Calculations on a (10-10) film of SrLa2Cu6 (about 13 Å thick ({11-20} on the underlying hexagonal axes)) with DFT (PBEsol) yield a workfunction of 3.3 eV.

Calculations on a neutral H interstitial in Ga3AlAs2Sb2 in P1 (32-atom cell) with hybrid DFT (HSE06) (remark: doubtful) yield a M_tot per cell of 0.000 Bohr magnetons and a largest on-site spin moment of 0.000 Bohr magnetons.

Calculations on a (101) film of NbPd (about 9 Å thick ({111} on the underlying cubic axes)) with DFT (PBEsol) yield an electronic density of states near the Fermi level (within about 0.2 eV) of 0.993 states/eV per atom.

With HSE06+D3(BJ), we obtain for Pd3SeTe3 in Cm (remark: doubtful: it includes the strain energy of another functional's geometry) a mixing energy relative to Pd3Te4 and Pd3Se4 in the R-3m structure of 4.819 meV per atom.